the RbCl$_{2}$(100) surface in I4/mmm, No. 139 (11.2 Å film) was studied in r²SCAN+SOC, where its ionization potential equals 5.74 eV.
Within HSE12s, the Fe$_{2}$GeO$_{5}$(001) surface in Cmcm, No. 63 (14.2 Å film) is found to have an ionization potential of 8.62 eV.
Within HSE12, the CrBaO$_{4}$(110) surface in I4$_{1}$/amd, No. 141 (5.6 Å film) is found to have an ionization potential of 8.16 eV.
Within r²SCAN+D4, a sheet of AlPS4 in C2/m (1 layer) is found to have an ionization potential of 6.47 eV.
Within HISS, the MnYCsBr$_{6}$(11$\bar{2}$0) surface in P312, No. 149 (14.0 Å film) is found to have an ionization potential of 7.92 eV.
Within DFT (r2SCAN), the (100) surface plane of orthorhombic CaPtH4 in No. 71 (d_slab = 9.6 Å) is found to have an ionization potential of 5.29 eV.
Within r²SCAN+rVV10, the Rh$_{2}$LaB$_{2}$N(100) surface in I4/mmm, No. 139 (3.9 Å film) is found to have an ionization potential of 4.04 eV.
Within DFT (r2SCAN), the ordered Mg$_{0.5}$Zn$_{0.5}$S(11$\bar{2}$0) surface in P3m1, No. 156 (7.8 Å film) is found to have an ionization potential of 6.55 eV.
Within DFT (PBEsol), the (010) surface of CsC in Pnma (7.4 Å film) (remark: doubtful: the cells may differ in a second way, such as a distortion that only some of them made, so their differences needn't come from the stated change) is found to have an ionization potential of 2.84 eV.
Within DFT (PBEsol), the perovskite PbCaO$_{3}$(100) surface (8.9 Å film) is found to have an ionization potential of 6.17 eV.
the Ca$_{2}$AsI(11$\bar{2}$0) surface in R$\bar{3}$m, No. 166 (10.8 Å film) was studied in HISS+SOC, where its ionization potential equals 4.27 eV.
The (010) surface of Be2ZnTe3 in Cc (12.2 Å film) was studied in r²SCAN+rVV10, where its ionization potential equals 5.44 eV.
Within HSE06+D3(BJ), a sheet of Zr2SSe2Te in Cm (2 layers) (remark: doubtful: this k-mesh is coarse for a metal) is found to have an ionization potential of 5.43 eV.
Within HISS, a two-dimensional crystal of VSe$_{2}$ in R3m, No. 160 (3 layers) (remark: doubtful) is found to have an ionization potential of 6.45 eV.
The (11-20) surface of Hg2Zn3SeTe4 in R3m (6.5 Å film) was studied in DFT (PBEsol), where its ionization potential equals 5.18 eV.
Within hybrid DFT (HSE06), a two-dimensional crystal of SiBiTe$_{3}$ is found to have an ionization potential of 5.76 eV.